bare InAs (110) substrate, surface As atom (bonded to 3 In, and to In of the adsorbate; 0.3 Å below the adsorbate-free surface's top heavy atom) beside the adsorbed product of the step InMe3 → InMe2* + Me*, adsorbate coverage of 0.64 per nm² by HSE06 ΔSCF on r2SCAN+rVV10 geometries (remark: its lab check passed, but had no case like this; the product may have lower forms) → E_B(As 3d5/2) − E_B(substrate As 3d5/2) 0.14 eV
bare GaAs (110) substrate, surface As atom (bonded to 2 Ga, and to O of the adsorbate; 0.2 Å above the adsorbate-free surface's top heavy atom) beside adsorbed atomic O, adsorbate coverage of 0.74 per nm² by HSE06 ΔSCF on r2SCAN+rVV10 geometries (remark: its lab check passed, but had no case like this; a bond of the surface opens) → E_B(As 3d5/2) − E_B(substrate As 3d5/2) 0.52 eV
bare In0.5Ga0.5As (110) substrate, surface As atom (bonded to 2 Ga and In, and to Hf of the adsorbate; 0.5 Å below the adsorbate-free surface's top heavy atom) beside intact adsorbed HfCl4, adsorbate coverage of 0.69 per nm² by HSE06 ΔSCF on r2SCAN+rVV10 geometries (remark: its lab check passed, but had no case like this; the alloy is an ordered stand-in) → E_B(As 3d5/2) − E_B(substrate As 3d5/2) 0.28 eV